First-principles data

CaGeSe2 in Pnma, no. 62 by the study of doping limits (r2SCAN+rVV10, against HSE06's band edges) -> lowest Fermi level attainable by p-type doping, referenced to the VBM 0.02 eV, n-type doping limit below the CBM 0.62 eV, larger of the doping-limit offsets EC − E_lim(n) and E_lim(p) − EV 0.62 eV
Au3K3Sb2 in R-3m, no. 166 by r2SCAN+rVV10 -> ΔHf -0.51 eV per atom
Mg2V2O7 (magnesium pyrovanadate) in C2/c, no. 15 by r²SCAN -> stabilization energy due to electron self-trapping 0.59 eV, self-trapped electron level depth 1.39 eV, E_CBM − E_level for an electron self-trapped on vanadium 1.39 eV
AlSc7Ag8Ba16O32 in I4/mmm, no. 139 by r²SCAN -> net magnetic moment μ 0.00 μ_B/atom
Sn3Pd5Ba2 in Ibam, no. 72 by r²SCAN -> atomic volume 23.5 Å³/atom
Ni4Mn3Zr2 in C2/m, no. 12 by r²SCAN -> bulk modulus 136 GPa
W12BeZn11O48 in C2, no. 5 by r2SCANh -> ΔHf -2.14 eV per atom
Al2MgSiN4 in Pmn21, no. 31 by HSE -> computed energy band gap 5.69 eV
Ti16CaSr7Ba8O48 in I4/mmm, no. 139 by r2SCANh -> computed band gap including spin-orbit coupling 3.04 eV, mass density 5.59 g cm⁻³, ΔE vs. competing phases 10 meV per atom
Sb3AsTe6 in Cm, no. 8 by r2SCAN+D4 -> bulk modulus 27 GPa
Zn16Ba2Li in R3m, no. 160 by r2SCAN+rVV10 -> G-modulus 32 GPa, Young's modulus E 83 GPa
Sn15ZrSr16O48 in I4/m, no. 87 by HSE -> atomic volume 13.2 Å³/atom
NaGaCl4 in P212121 by r2SCAN+rVV10 -> atomic volume 24.8 Å³/atom
InAuNb6 in Pm-3, no. 200 by r²SCAN -> atomic volume 18.2 Å³/atom
SnZn7Tl24Cl40 in I-4m2, no. 119 by HSEsol -> computed energy band gap 3.24 eV
HgLi2SiO4 in I-42m, no. 121 by r²SCAN -> net magnetic moment μ 0.00 μ_B/atom
gamma-brass (Zn8Cu5), (100) facet by r²SCAN -> WF 4.52 eV
MoSi2-type Al2Fe by r²SCAN -> largest local moment 0.91 μ_B, μ0M 0.00 T, abs((N_↑ − N_↓)/(N_↑ + N_↓)) at EF 0.00 %, energy gain of the FM state over the most stable alternative spin configuration -18 meV per magnetic atom
Mg7In5 in P4/mmm by r²SCAN -> average surface energy of the equilibrium crystal shape 0.53 J m⁻², flatness of the crystal's equilibrium form 1, elongation of the Wulff shape 1.02, formation energy of a 5 nm nanoparticle -0.020 eV per atom
Cs2Ti4O9 (caesium tetratitanate) in C2/m, no. 12, (100) facet by r²SCAN -> ionization energy 3.79 eV
Ta5Ge3 in I4/mcm, (213) surface by RPBE (remark: on (213), next to Ta) -> DFT-RPBE CO2 dissociation barrier relative to the adsorbed molecule 0.29 eV, E_ads(dissociated CO2, adjacent fragments, RPBE) -3.36 eV
Pb3BaTe4 in R-3m, no. 166 by r2SCAN+rVV10 -> ΔHf -0.87 eV per atom
ZrGe2O6 in P42/mnm, no. 136 by r²SCAN -> computed energy band gap 3.24 eV
Sn2AgSe3 in C2/m, no. 12, (20-1) facet by r2SCAN+rVV10 -> surface energy per unit area 0.47 J m⁻²
CrZn11Cd4Se16 in I222, no. 23 by HSE -> computed energy band gap 1.72 eV
YCrTeO6 in P-31c by r²SCAN -> G-modulus 80 GPa, Young's modulus E 205 GPa
stannite-type SnHgCu2Te4, interstitial Cl atom (Cl_{i}) by a hydrogen-like model (on r2SCAN's band mass) (remark: a hydrogen-like estimate) -> donor level below the CBM 0.01 eV, deepest defect energy level (above the VBM or below the CBM, whichever is closer) 0.01 eV
GaNdSi2O7 in P21/c, no. 14 by r2SCAN+rVV10 -> mass density 5.06 g cm⁻³, ΔE vs. competing phases -4 meV per atom
Sb8Te9 in R-3m, no. 166, (01-15) facet by r2SCAN+D4 (remark: perhaps lowered by a distortion) -> surface energy per unit area 0.38 J m⁻²
Fe4Ba4O11 in P1, no. 1, (001) facet by r²SCAN (remark: may be polar) -> surface energy per unit area 0.84 J m⁻²
α-diboron trioxide by a fit to the RPA's screening (on r2SCAN's bands) -> reciprocal screening length 1.47 Å⁻¹
ZnCu2SiTe2Se2 in C2, no. 5, carriers: holes by HSE -> smallest principal hole effective mass (HSE06) 0.20 mₑ, maximum effective mass of holes over all directions with the HSE06 hybrid functional 1.15 mₑ, assured valence-band density of states effective mass at the HSE06 level 0.42 mₑ, Nv*K* for holes (HSE06) 1.1, assured p-type complexity factor at the HSE06 level 1.1, minimum vertical separation between the two highest valence bands near the VBM (HSE06) 0.08 eV